{"compound": "YMg6Zn6", "space_group": "Immm", "method": "r²SCAN", "remark": "metallic, and in good metals electrons carry most of the heat", "B/G ratio": 1.31, "P-wave velocity V_P [km/s]": 5.32, "transverse sound velocity [km/s]": 3.27, "average sound velocity [km/s]": 3.61, "Debye temperature θ_D [K]": 408, "minimum lattice thermal conductivity κ_min [W/(m K)]": 0.95}
{"compound": "monoclinic Ir2RhSn4", "space_group": "C2/m", "method": "r²SCAN", "N(E_F) including spin-orbit coupling [per eV per atom]": 0.39}
{"compound": "Li2HPO4", "space_group": "Pmn21", "method": "r²SCAN", "magnitude of e²qQ/h at the H site [MHz]": 0.259, "highest H NQR frequency [MHz]": 0.201, "V_zz(P) [×10²¹ V/m²]": 6.67, "η_Q(P)": 0.15}
{"compound": "tetragonal Ge4NiPt3Y2", "space_group": "P-4m2", "method": "r²SCAN", "bulk resistivity times mean free path along the axis where the product is largest [×10⁻¹⁶ Ω m²]": 15.9}
{"compound": "hexagonal aluminium phosphite", "space_group": "P63/m", "method": "r²SCAN", "V_zz(Al) [×10²¹ V/m²]": 0.24, "η_Q(Al)": 0.00, "magnitude of e²qQ/h at the Al site [MHz]": 0.839, "highest Al NQR frequency [MHz]": 0.252, "V_zz(H) [×10²¹ V/m²]": 1.79, "η_Q(H)": 0.00}
{"compound": "monoclinic Sc2Ta", "space_group": "C2/m", "method": "r²SCAN", "plasma energy ħω_p [eV]": 2.31, "root-mean-square Fermi velocity [×10⁵ m/s]": 2.34, "resistivity–mean free path product (ρλ) [×10⁻¹⁶ Ω m²]": 22.4, "plasma frequency along the direction where it is lowest [eV]": 1.83, "largest intraband plasma frequency [eV]": 2.97, "ρ × λ (best axis) [×10⁻¹⁶ Ω m²]": 14.6}
{"compound": "Ca5PuS6", "space_group": "C2/m", "method": "r²SCAN", "DOS at E_F [per eV per atom]": 0.39}
{"compound": "PdPtGa", "space_group": "Pnma", "method": "r²SCAN", "nearest-neighbour bond length d(Pd–Ga) [Å]": 2.56, "nearest-neighbour bond length d(Pt–Ga) [Å]": 2.56}
{"compound": "monoclinic Bi2In3Mg2", "space_group": "C2/m", "method": "r2SCAN+rVV10", "occupied Bi 6p band centre relative to E_F [eV]": -2.79}
{"compound": "C14H11NO2", "space_group": "P-1", "method": "r2SCAN+rVV10", "electron effective mass m* [mₑ]": 9.00}
{"compound": "hexagonal Fe3PtTa2", "space_group": "P63/mmc", "method": "r²SCAN", "ΔH_f [eV per atom]": -0.21}
{"compound": "monoclinic GeP7", "space_group": "P21/c", "method": "r²SCAN", "shear modulus [GPa]": 20.8, "Young modulus [GPa]": 50.9, "negative ratio of transverse to axial strain": 0.22, "crystal density [g/cm³]": 2.77, "K [GPa]": 27.4, "elastic anisotropy (universal index)": 2.2}